When gaseous TiF (name: titanium monofluoride) is calculated with PBE0-D3(BJ)//ωB97X-D3(BJ) (remark: the doublet is spin-contaminated, so the true gap may differ much), the electronic spin-state splitting E$_{doublet}$ − E$_{quartet}$ is 0.61 eV.

We ran B2GP-PLYP-D3(BJ)//ωB97X-D3(BJ) on gaseous Re(OH)3⁺ (quartet, cation of: trihydroxorhenium) (remark: a ground state's spin is unsure) and found that its electronic spin-state splitting E$_{doublet}$ − E$_{quartet}$ is 0.11 eV.